DFT results

r²SCAN+rVV10 run on Pd(111) (clean surface), surface Pd atom (bonded to 9 Pd, and to C and Al of the adsorbate; 0.2 Å above the adsorbate-free surface's top heavy atom) beside the adsorbed product of the step AlMe3 → AlMe2* + Me*, adsorbate coverage of 0.95 per nm² (remark: the product may have lower forms) finished: Pd-Pd bond length (min) = 2.75 angstrom, largest bonded Pd–Pd distance = 2.91 angstrom, Pd–C bond length to the adsorbate = 2.13 angstrom, Pd–Al bond length to the adsorbate = 2.48 angstrom